DFT results

r2SCAN-L predicts that the (100) surface plane of AlIrO₄ (No. 65) (9.3 Å film) (remark: doubtful: it includes the strain energy of another functional's geometry) has a surface energy σ of 2.46 J m⁻².
r2SCAN+D3(BJ) predicts that WMo2SnS8 (Pm) has a computed energy gap of 0.00 eV.